Computed values

- Y₃AlN₄ (P-43m): revPBE volume 16.5 Å³ per atom
- Mn₃Co₃Pt₂ (P4mm), +1% biaxial strain in the (001) plane: GGA-PBE (remark: not the ground state) lattice constant a 3.823 Å, lattice constant c 7.356 Å, density 11.30 g/cm³, mean distance to the nearest neighbour 2.575 Å, shortest distance from Mn to its first shell of neighbours 2.586 Å, longest distance from Mn to its first shell of neighbours 2.820 Å